Calculated properties

Crystal; Case; Theory; Remark; In 3d5/2 BE (vs. E_vac of the adsorbate-free surface, one-point calibration to experiment) [eV]
clean In2O3(111) (bixbyite, space group Ia-3); "surface In atom (bonded to 5 O, and to O of the adsorbate; 0.9 Å below the adsorbate-free surface's top heavy atom; one of 2 alike) beside reacted HCOOH (split into CHO2 (on In) and H (on O)), adsorption density 0.56 nm⁻²"; PBEsol ΔSCF on r2SCAN+rVV10 geometries; "its calibration, in a metal, may not carry over; other products may be lower"; 449.50